DFT results

At the rev-vdW-DF2 level, monoclinic HfRe₂S₃Se₂Te (Cm) ((001) plane strained biaxially by -2.4%) shows a cell volume per atom of 20 A^3/atom.